Computed values

KNbTeO6 in Ima2, No. 46 / DFT (PBEsol) / magnetic moment: 0.00 μB/atom
La16YIr15O48 in P-1, No. 2 / r²SCANh / magnetic moment: 0.00 μB/atom
InGaSbAs in Pca21, No. 29 / HSE06 hybrid DFT / magnetic moment: 0.00 μB/atom
BiZnO2Cl in P4mm, No. 99 / r2SCAN meta-GGA / magnetic moment: 0.00 μB/atom
Ca4O2(CO4) in P-3, No. 147 / r2SCAN meta-GGA / magnetic moment: 0.00 μB/atom
RbBa3Ir6O19 in P21, No. 4 / r2SCAN meta-GGA / magnetic moment: 0.00 μB/atom
Cu2CdTiO4 in I-42m, No. 121 / r2SCAN meta-GGA / magnetic moment: 0.00 μB/atom
HfTi2N3 in I4/mmm, No. 139 / r2SCAN meta-GGA / magnetic moment: 0.00 μB/atom